Computed values

In$_4$NAs$_3$ in Pmm2
functional: PET-OMat-S (machine-learned potential)
volume: 25.6 Å³ per atom

RbCsBr$_2$ in R$\bar{3}$m
functional: evGW0@r2SCAN
calculated smallest direct gap: 7.384 eV